Relaxed structures from a DFT study of the gas-phase ligand exchange SiHI2CH2CH3 + Zn(C2H5)2 → SiI2(CH2CH3)2 + ZnH(C2H5)

They can include metastable forms and fragments. Learned potentials proposed many of the starting structures.

A free molecule (4 C, 10 H, 2 I and 1 Si atoms, singlet), relaxed in ωB97X-D3(BJ):
17
pbc="F F F"
C -2.125 -0.223 -1.908
H -2.665 -1.019 -1.371
H -2.871 0.415 -2.405
H -1.517 -0.705 -2.69
C -1.249 0.589 -0.952
H -1.864 1.08 -0.176
H -0.721 1.395 -1.491
Si 0.056 -0.382 -0.049
I -1.017 -2.14 1.237
I 1.525 -1.431 -1.672
C 1.073 0.67 1.101
H 1.509 1.475 0.483
H 0.361 1.154 1.792
C 2.164 -0.074 1.875
H 2.723 0.61 2.532
H 2.884 -0.547 1.19
H 1.733 -0.868 2.504
